Calculated properties

LiGaO2 [#123], (110) surface plane, 6.4 Å film by RPBE+D3 (remark: doubtful: it includes the strain energy of another functional's geometry) => surface energy 0.8 J/m²
rutile RuO2, (100) surface plane, 6.7 Å film by SevenNet-0 (machine-learned potential) => surface energy 1.4 J/m²
NiAl4 [I4/m], (110) surface, 13.0 Å film by MEAM (force field) => surface energy 1.3 J/m²
MgZnO2 [#156], (11-20) surface plane, 9.8 Å film by PET-MAD-S 1.6 (machine-learned potential) => surface energy 1.3 J/m²
2H-ZnSe, (10-10) surface plane, 14.0 Å film by CHGNet 0.3.0 (machine-learned potential) => surface energy 0.3 J/m² [measured: ZnSe (F-43m): surface energy 0.6 J/m² ((110) face, fracture energy, fracture experiments)]
Heusler ScCu2In, (110) surface plane, 4.5 Å film by PBE => surface energy 1.2 J/m²
GaAlN2 [#160], (11-20) surface plane, 4.7 Å film by PET-MAD-S 1.6 (machine-learned potential) => surface energy 2.3 J/m²
K [Im-3m], (111) surface, 12.1 Å film by PBE => surface energy 0.1 J/m² [measured: K (bcc, Im-3m): mean surface energy 0.149 J/m²]
Ni2Cu3 [#71], (001) surface plane, 19.0 Å film by EAM (force field) => surface energy 2.9 J/m²
Ti4NbRu5 [#83], (101) surface plane, 11.2 Å film by LDA (remark: doubtful: it includes the strain energy of another functional's geometry) => surface energy 3.3 J/m²
CuAl3 [#164], (10-10) surface plane, 9.7 Å film by WC (remark: doubtful: it includes the strain energy of another functional's geometry) => surface energy 0.7 J/m²
ThCr2Si2-type BaRu2As2 [#139], (101) surface plane, 11.8 Å film by PBEsol => surface energy 1.4 J/m²
NbCrGe [#189], (10-10) surface plane, 5.8 Å film by PBEsol (remark: doubtful) => surface energy 2.8 J/m²
RuCuAl4 [#166], (11-20) surface plane, 4.1 Å film by r2SCAN => surface energy 1.5 J/m²
HfMoN2 [P-6m2], (11-20) surface, 7.3 Å film by MACE-MPA-0 (machine-learned potential) => surface energy 1.2 J/m²
WMoC [#14], (001) surface plane, 9.1 Å film by PET-MAD-S 1.6 (machine-learned potential) => surface energy 3.3 J/m²
CdZnSeTe [R3m], (11-20) surface, 10.5 Å film by LDA => surface energy 0.3 J/m²
MgZn2O3 [#71], (001) surface plane, 13.5 Å film by PBE => surface energy 1.8 J/m²
zinc-blende AlP [#216], (110) surface plane, 15.5 Å film by PET-OMat-S (machine-learned potential) => surface energy 0.9 J/m²
TiN, (001) surface plane, 6.3 Å film by PBE (remark: doubtful: it includes the strain energy of another functional's geometry) => surface energy 1.2 J/m²
RePtS2Te2 [Imm2], (110) surface, 15.3 Å film by PBEsol => surface energy 0.4 J/m²
B2 NiMn, (110) surface plane, 4.1 Å film by MACE-MPA-0 (machine-learned potential) => surface energy 1.5 J/m²
α-Cr, (111) surface plane, 11.4 Å film by WC (remark: doubtful: it includes the strain energy of another functional's geometry) => surface energy 3.8 J/m² [measured: Cr (bcc, Im-3m): mean surface energy 2.2 J/m²]
Cd2PCl [#160], (11-20) surface plane, 6.5 Å film by revPBE+D3 => surface energy 0.4 J/m²